DFT results

According to r2SCAN meta-GGA, Li4RuH6 [R-3c] (at 300 K) has a heat-capacity-weighted anharmonic phonon linewidth as a percentage of frequency of 4.4.